Computed values

Formula	Space group	System	Functional	Result
VBaO3Cl	Pnma	Se_Cl defect, 1 in every 8 substituted	DFT-PBEsol	net spin moment of the cell 1 μB; largest spin moment on one atom 0.638 μB
titanium vanadium silicide (Ti2VSi3)	Amm2	(010) face, t_film = 5.6 Å	BLYP	density of states within about 0.2 eV of the Fermi level 0.773 states/eV per atom